r2SCAN+rVV10 run on La3In3Ga (P-1), neutral N interstitial, 28-atom cell finished: mean density of states in a window of roughly ±0.4 eV centred on E_F = 0.711 states/eV per atom
r2SCAN+D3(BJ) run on tantalum palladium sulfide (Ta2PdS6) (C2/m), substitutional Ge on the S site (Ge_S) (site 3 of 3), 1 in 18 finished: substitutional energy = 2.7 eV
GGA-PBEsol run on intermetallic Ti4MoAl3 (Cm), substitutional Si on the Al site (Si_Al) (next to 4 Al, 2 Mo and 6 Ti), 1 in 15 finished: mean density of states in a window of roughly ±0.4 eV centred on E_F = 0.840 states/eV per atom
vdW-DF-C09 run on titanium vanadium nitride (Ti4VN4) (I4/m), (001) surface, 4.2 Å film (remark: doubtful: it includes the strain energy of another functional's geometry) finished: E_surf = 2.2 J m⁻²
GGA-PBEsol run on intermetallic V2In (I4/mmm) finished: lowest zone-centre optic mode frequency (negative when imaginary) = 163.7 cm-1
DD-r2SCANH run on scandium indium gallium nitride (Sc2In2GaN5) (Immm), neutral Ga-on-Sc antisite defect (Ga_Sc), 30-atom cell finished: calculated largest energy gap near the Fermi level = 2.144 eV, calculated HOMO-LUMO gap = 2.144 eV
HSE run on titanium gold carbide (Ti3AuC) (Pm-3m), substitutional Mg on the Ti site (Mg_Ti), 1 in 21 finished: mean density of states in a window of roughly ±0.4 eV centred on E_F = 0.283 states/eV per atom
r²SCAN run on Al6As6BiIn2Sb (Cm) finished: formation energy per atom = -0.4 eV per atom
HSE run on gold antimonide (Au3Sb2) (P-3m1), (0001) surface, 8.2 Å film finished: mean density of states in a window of roughly ±0.2 eV centred on E_F = 0.418 states/eV per atom
HSE run on CsH (P63/mmc), (10-10) surface, 14.9 Å film finished: E_vac − E_CBM = 0.4 eV
PBE0 run on ordered Si0.75Ge0.25 (Fmm2) (remark: doubtful: it includes the strain energy of another functional's geometry) finished: mixing energy relative to Si and Ge in the I4/mmm structure = 17.96 meV/atom
HSE run on rubidium sodium indium fluoride (Rb2NaInF6) (Fm-3m), neutral Rb self-interstitial (Rb_i), 30-atom cell, from the pure elements (remark: doubtful: it includes the strain energy of another functional's geometry) finished: formation enthalpy = 4.4 eV
vdW-DF3-opt2 run on Ge2Se3 (R-3m), substitutional P on the Se site (P_Se) (6-fold site), 1 in 21 (remark: doubtful: it includes the strain energy of another functional's geometry) finished: substitutional energy = 0.6 eV
HSE06+D3 run on I2O2Sr2Zn (I4/mmm), sheet, 3 layers finished: ionization potential = 6.2 eV
vdW-DF3-opt1 run on La3N2S(11-20) surface (P-3m1), 7.6 Å film finished: mean density of states in a window of roughly ±0.2 eV centred on E_F = 0.510 states/eV per atom
r²SCAN run on niobium platinum silicide (Nb2PtSi2) (C2/m), neutral O interstitial defect (O_i), 30-atom cell finished: maximum host-atom displacement Δr_max = 0.156 angstrom
HSEsol run on Ta2Mo (C2/m), (100) surface, 8.0 Å film (remark: doubtful: it includes the strain energy of another functional's geometry) finished: E_surf = 3.5 J m⁻²
rev-vdW-DF2 run on CaMgP2Te6 (R3) finished: hole conductivity effective mass (directional harmonic mean) = 0.756 m₀
HSEsol run on iridium bismuth selenide (IrBiSe) (P213) finished: calculated band gap E_g = 1.2 eV
DFT-LDA run on barium vanadium oxide (Ba5V5O14) (P-3m1), substitutional Nb on the vanadium site (Nb_V) (site 2 of 3), 1 in 5 (remark: doubtful: it includes the strain energy of another functional's geometry) finished: substitutional energy = 0.5 eV
r²SCAN run on cadmium mercury sulfide (CdHg2S3) (Cmc21), (100) surface, 12.4 Å film finished: E_vac − E_CBM = 4.0 eV
r²SCAN run on hafnium vanadium germanide (HfVGe) (P4/nmm), (100) surface, 7.3 Å film finished: ⟨d_NN⟩ = 2.588 angstrom, film thickness (nucleus to nucleus) = 5.777 angstrom, minimum atomic pair distance r_min = 2.507 angstrom
r2SCAN+rVV10 run on intermetallic V6Cr5Al (C2/m), substitutional Mn on the vanadium site (Mn_V) (next to 1 Al, 7 Cr and 6 V), 1 in 12 finished: mean density of states in a window of roughly ±0.4 eV centred on E_F = 0.789 states/eV per atom
rVV10 run on BrDyS (Pmmn), sheet, 2 layers (remark: doubtful: the run may have ended in a false, metastable or unconverged electronic or spin state) finished: cleavage energy = 0.4 J m⁻²